First-principles data

| crystal | space group | system | functional | remark | result | observed |
|---|---|---|---|---|---|---|
| Ni1 Pt1 Si4 Zr2 | Cmc21, no. 36 | +0.75% (001) biaxial strain | DFT-PBEsol | - | density of states within about 0.4 eV of the Fermi energy 0.490 states/eV per atom; strain energy Es 1.355 meV/atom; mean in-plane stress σ∥ (positive = tensile) 1.787 GPa | - |
| Bi4 Br3 Ca4 I1 O8 | Cm, no. 8 | under biaxial strain of -1.5% in the (010) plane, other dimensions fixed | DFT-r2SCAN | - | hole effective mass (harmonic mean over directions) 1.707 m_0; strain energy Es 3.608 meV/atom; mean in-plane stress σ∥ (positive = tensile) -1.700 GPa | - |
| Ge1 O3 Sn1 | Cmcm, no. 63 | - | MACE-MPA-0 (machine-learned potential) | without LO-TO splitting | highest Γ-point phonon frequency 595 cm^-1 | - |
| Ag3 V1 | Pm-3m, no. 221 | - | DFT-r2SCAN | - | elastic Debye temperature θD 234.8 K | - |
| C6H21AlN3P | Cc | - | PET-OMAD-S+D3(BJ) (machine-learned potential) | - | volume 8.6 Å^3/atom | - |
| Ag1 Nb1 Pd1 | I4mm, no. 107 | - | rMS-RPBEl | doubtful: the average over energy may be far from the value at the Fermi level itself, and can even change the other way | density of states within about 0.2 eV of the Fermi energy 0.524 states/eV per atom | - |
| As2 Mg4 P1 Rb1 | P4/mmm, no. 123 | - | DFT-PBEsol | without LO-TO splitting | highest Γ-point phonon frequency 319 cm^-1 | - |
| Ge2 Ni1 Y1 | Cmcm, no. 63 | - | DFT-r2SCAN | - | density of states within about 0.2 eV of the Fermi energy 0.392 states/eV per atom | - |
| hexagonal trinickel nitride | - | - | DFT (LDA) | - | density of states within about 0.2 eV of the Fermi energy 0.571 states/eV per atom | - |
| VNi2Si3 | P-4m2 | - | DFT-r2SCAN | - | density of states within about 0.4 eV of the Fermi energy 0.593 states/eV per atom | - |
| ZrTi2N3 | I4/mmm | -2.25% uniaxial strain along [110] | BLYP | doubtful | strain energy Es 7.870 meV/atom | - |
| K1 La1 O6 Sn2 | P4/mmm, no. 123 | - | DFT-PBEsol | doubtful | hole effective mass (harmonic mean over directions) 1.863 m_0 | - |
| Li4 Mn1 O12 P3 V1 | P1, no. 1 | - | DFT-r2SCAN | - | unit-cell parameter a 8.357 Å; lattice constant b 8.370 Å; lattice constant c 9.084 Å; ρ 2.970 g/cm^3; mean distance to the closest neighbouring atom 1.657 Å | - |
| C3 N1 V1 Zr3 | R3m, no. 160 | - | SG4 | - | volume 11.5 Å^3/atom | - |
| La2 O6 Sr1 Zr1 | R-3, no. 148 | - | DFT-HSE06 | - | computed minimum direct energy gap 5.780 eV | - |
| Cu1 In1 O6 Sn2 | R3, no. 146 | - | MS2 | doubtful: the average over energy may be far from the value at the Fermi level itself, and can even change the other way | density of states within about 0.2 eV of the Fermi energy 0.744 states/eV per atom | - |
| As7 In8 Sb1 | R3, no. 146 | - | MS-B86bl | - | volume 27.1 Å^3/atom | - |
| Si8 Ta6 Ti1 Zr3 | P1, no. 1 | - | DFT-HSE06 | doubtful: it includes the strain energy of another functional's geometry | formation enthalpy -0.88 eV atom⁻¹ | - |
| Ge1 O1 Zn3 | Pm-3m, no. 221 | - | DFT-r2SCAN | - | density of states within about 0.2 eV of the Fermi energy 0.254 states/eV per atom; c11 121.2 GPa; c12 89.90 GPa; c44 -11.78 GPa | - |
| Zr5Cu3 | P4/mmm | - | DFT-PBEsol | - | lowest q = 0 optical phonon frequency ν_opt (minus sign if imaginary) 62.13 cm^-1; reflectivity at 589 nm 58.86 %; optical constant n at 589 nm 3.037; extinction coefficient at 589 nm 3.638; optical constant n at 193 nm 1.240; extinction coefficient at 193 nm 2.024 | - |
| LaPd | P63/mmc | - | DFT-PBEsol | - | formation enthalpy -0.69 eV atom⁻¹ | LaPd (Cmcm): formation enthalpy = -150 kJ/mol, or -0.79 eV/atom (298 K, high temperature calorimetry) |
| NaBiS2 (sodium bismuth disulfide) | R-3m, no. 166 | initial space group P-3m1 | DFT-PBEsol | - | volume 23.4 Å^3/atom | - |
| NiRhPdGa | F-43m | - | revTPSS | - | computed band gap Eg 0.00 eV | - |
| Cd3 S4 Zn1 | P-43m, no. 215 | - | DFT (LDA) | - | computed minimum direct energy gap 1.041 eV | - |